| Crystal | Theory | Remark | Result |
|---|---|---|---|
| homogeneous gas-phase protolytic reaction between MoI$_{4}$ and H$_{2}$O$_{2}$ producing Mo(OOH)I$_{3}$ and HI | CCSD(T)//ωB97X-D3(BJ) | the same calculation in ωB97M-V missed its lab check on transition metals' reaction enthalpies | reaction enthalpy at 298 K 14.9 kJ/mol |
| gas-phase abstraction MoCp2Cl2 + SiH3 → MoCp2Cl + SiH3Cl | ωB97M-V//ωB97X-D3(BJ) | this method missed its lab check on transition metals' reaction enthalpies | reaction enthalpy at 298 K -180.7 kJ/mol; Gibbs energy of reaction at 100 °C and 1 bar -180.6 kJ/mol; Gibbs energy of reaction at 200 °C and 1 bar -180.3 kJ/mol; Gibbs energy of reaction at 300 °C and 1 bar -180.0 kJ/mol; Gibbs energy of reaction at 400 °C and 1 bar -179.6 kJ/mol |
| the gas-phase ligand exchange WBr5 + SiH2I2 → WBr4I + SiH2BrI | PBE0-D3(BJ)//ωB97X-D3(BJ) | not checked against measurements; strong spin-orbit coupling is left out | reaction enthalpy at 298 K -8.6 kJ/mol |
| silyl-transfer reaction SiH$_{2}$I$_{2}$ + Si$_{2}$Cl$_{6}$ → SiHI$_{2}$SiCl$_{3}$ + SiHCl$_{3}$ in the gas phase | CCSD(T)//ωB97X-D3(BJ) | not checked against measurements | reaction enthalpy at 298 K -13.0 kJ/mol |